MACE-MPA-0 (machine-learned potential) gives Ba2SrSnO (P4/mmm, #123) (remark: doubtful: the cell and its end members may not have kept one structure) an energy of mixing from Ba3SnO and Sr3SnO in the Pm-3m structure of 13.00 meV/atom.